First-principles data

Q: What does r2SCAN+rVV10 give for tetragonal TaMo2 (I4/mmm)?
A: The net moment is 0.00 μB/atom.

Task: estimate the r2SCAN result for a (0001)-oriented surface of trigonal SrInReO6 (P-31c).
Answer: ionization energy 5.19 eV

Q: What does r2SCAN give for tetradymite (Bi14Te13S8)?
A: The electronic permittivity by r2SCAN is 17.58.

Q: What does r2SCAN give for the (0001) surface of Ge2Te3 (P-31m)?
A: The surface energy is 0.06 J/m2.

Q: What does TASK give for monoclinic Ca2ZrTiO6 (P2_1/m)?
A: The calculated band gap is 3.75 eV.

Q: What does r2SCAN give for Ag8Zn2Ga (C2/m)?
A: The adsorption energy of H2O by r2SCAN is -0.26 eV, the adsorption energy of NH3 by r2SCAN is -0.49 eV and the adsorption energy of H2O less that of NH3 by r2SCAN is 0.238 eV.

Task: estimate the r2SCAN result for a (11-2)-oriented surface of triclinic Pd13Se2 (P-1).
Answer: work function 5.13 eV

Task: estimate the HSE06 result for orthorhombic CdBeS2 (Pna2_1).
Answer: calculated least direct gap 3.63 eV

Task: estimate the PBEsol result for rhombohedral La2C (R-3m).
Answer: volume 26.6 Å³/atom

Q: What does r2SCAN+rVV10 give for a (01-15)-oriented surface of rhombohedral BiInO2 (R-3m)?
A: The surface energy is 0.93 J/m2.

Task: estimate the r2SCAN result for a (120)-oriented surface of wolframite-type NiWO4.
Answer: surface energy 1.02 J/m2

Q: What does r2SCAN+rVV10 give for a (11-1)-oriented surface of monoclinic ZnAu2F8 (P2_1/c)?
A: The surface energy is 0.46 J/m2.